Calculated properties

Crystal, Space group, Case, Theory, Remark, Change in the rigid work of separation per Hf atom (from the pure crystal's) [eV], "Peak traction (in rigid separation, estimated at PBEsol's peak opening) [GPa]", "Relative change in the peak traction (from the pure crystal's, estimated at PBEsol's peak opening) [%]"
Co, P63/mmc, "cleavage through a sheet of Hf on Co sites in the (0001) plane, 4.78 Hf per nm² or 1 per 4 primitive cells of the plane, neutral cell, cut between atomic planes 1.98 Å apart", r²SCAN on rescaled PBEsol geometries, not checked against measurements, -0.18, 32.0, -8.0